First-principles data

| compound | case | method | remark | electron injection barrier at the electrode from which the polarization points away [eV] | electron barrier height for polarization directed toward the interface [eV] | Φp (P pointing away from the interface) [eV] | p-type SBH (polarization into the interface) [eV] |
|---|---|---|---|---|---|---|---|
| wurtzite Al0.75Sc0.25N(0001) film sandwiched between N-terminated TaN(111) electrodes under short-circuit conditions | 8 cation planes thick, ordered alloy with zigzag chains of the rarer cation, rock-salt TaN strained to fit the film, abrupt single-domain model | LDA on r2SCAN+rVV10 geometries | the same calculation in HSE06 missed its lab check; an electrode reconstructed | 1.54 | 1.92 | 2.12 | 1.74 |
| shorted BaTiO3 FeCAP (P4mm phase, (001) orientation) with SrO-terminated SrRuO3(001) on both sides | 13 cation planes thick, ending in TiO2, cubic perovskite SrRuO3 strained to fit the film, abrupt single-domain model | TASK on r2SCAN+rVV10 geometries | the same calculation in HSE06 missed its lab check | 1.23 | 0.62 | 1.37 | 1.97 |
| RuAl(001)/KNbO3(001)/RuAl(001) capacitor (P4mm film, Ru-terminated electrodes) under short-circuit boundary conditions | 17 cation planes thick, ending in NbO2, CsCl-type RuAl strained to fit the film, abrupt single-domain model | spin-polarized r2SCAN+rVV10 on geometries relaxed without spin | the same calculation in HSE06 missed its lab check; the electrode is strained by up to 5.8%; sensitive to the k-mesh; carriers spilled into the film in r2SCAN+rVV10, so barriers and fields reflect a pinned band edge, not the interface | 0.48 | -0.40 | 1.50 | 2.37 |
| tetragonal (P4mm) PbZr0.5Ti0.5O3(001) sandwiched between short-circuited Ag(001) electrodes | 17 cation planes thick, ending in PbO, ordered alloy, fcc Ag strained to fit the film, single domain | RPBE on r2SCAN+rVV10 geometries | the same calculation in HSE06 missed its lab check; an interface reacted | 1.35 | 0.99 | 1.13 | 1.49 |
| wurtzite AlN(0001) film sandwiched between Ti-terminated TiN(111) electrodes under short-circuit conditions | 6 cation planes thick, rock-salt TiN strained to fit the film, abrupt single-domain model | TASK on r2SCAN+rVV10 geometries | the same calculation in HSE06 missed its lab check; the film is so thin that its interfaces distort its middle; sensitive to spin | 2.75 | 3.20 | 3.27 | 2.82 |
| orthorhombic (Pca2_1) Hf0.5Zr0.5O2(111) ferroelectric capacitor with Ru(0001) electrodes at zero bias | 6 cation planes thick, ordered alloy, hcp Ru strained to fit the film, abrupt single-domain model, polarization counted from cubic fluorite, with 1/2 O added and 1/2 H added for each outermost cation at its top interface, polarized toward the top interface | RPBE on r2SCAN+rVV10 geometries | the same calculation in HSE06 missed its lab check; the film became distorted at an interface | 1.78 | 2.37 | 2.42 | 1.83 |
| w-AlN(0001) capacitor with VO2-terminated SrVO3(001) electrodes under short-circuit boundary conditions | 8 cation planes thick, cubic perovskite SrVO3 strained to fit the film, abrupt single-domain model | PBEsol on r2SCAN+rVV10 geometries | the same calculation in HSE06 missed its lab check; an electrode reconstructed; sensitive to spin | 2.94 | 1.42 | 1.24 | 2.75 |
| wurtzite AlN(0001) film sandwiched between Si-terminated CoSi2(111) electrodes under short-circuit conditions | 8 cation planes thick, fluorite-type CoSi2 strained to fit the film, abrupt single-domain model | PBEsol with a finer k-mesh on r2SCAN+rVV10 geometries | the same calculation in HSE06 missed its lab check; an electrode reconstructed | 1.57 | 1.96 | 2.66 | 2.27 |
| tetragonal (P4mm) PbTiO3(001) sandwiched between short-circuited Rh(001) electrodes | 17 cation planes thick, ending in TiO2, fcc Rh strained to fit the film, abrupt single-domain model | PBEsol on r2SCAN+rVV10 geometries | the same calculation in HSE06 missed its lab check; carriers spilled into the film in r2SCAN+rVV10, so barriers and fields reflect a pinned band edge, not the interface | 0.49 | -0.34 | 1.15 | 1.98 |
| orthorhombic (Pca2_1) ZrO2(001) ferroelectric capacitor with W(110) electrodes at zero bias | 8 cation planes thick, bcc W strained to fit the film, abrupt single-domain model, polarization counted from cubic fluorite | r2SCAN+rVV10 | the same calculation in HSE06 missed its lab check | 1.66 | 1.79 | 2.76 | 2.63 |
| RuAl(110)/Pca2_1-HfO2(001)/RuAl(110) heterostructure under short-circuit boundary conditions | 8 cation planes thick, CsCl-type RuAl strained to fit the film, abrupt single-domain model, polarization counted from cubic fluorite | HSE06 band edges on the r2SCAN+rVV10 line-up | this method missed its lab check | 2.29 | 2.74 | 3.88 | 3.43 |
| wurtzite Al0.67Sc0.33N(0001) capacitor with short-circuited Pt(111) electrodes | 8 cation planes thick, ordered alloy with zigzag chains of the rarer cation, fcc Pt strained to fit the film, abrupt single-domain model, with 1/3 N removed and 1/3 O added for each outermost cation at its top interface, polarized toward the top interface | HSE06 band edges on the r2SCAN+rVV10 line-up | this method missed its lab check | 2.14 | 1.81 | 2.00 | 2.33 |